Calculated properties

compound; system; functional; remark; minimum segregation energy over all sites, relative to a substitutional site in bulk CoSi (negative if bound) [eV]
Co substituting for Si at the B20 CoSi(001)/Ti-terminated TiN(111) coincidence interface; one antisite atom per 1.15 nm², 6:15 coincidence of surface cells, 0° rotation, TiN strained by 1.5% and -2.4%; RPBE; "not checked against measurements; an idealized interface, with no sites tried inside the TiN; the interface was relaxed in a higher electronic state"; -0.78